First-principles data

At the LDA level, Rh on the Ir site in IrY2Si2 (No. 12) (1-in-6 replacement) (remark: doubtful: it includes the strain energy of another functional's geometry) shows a substitution energy of 0.00 eV.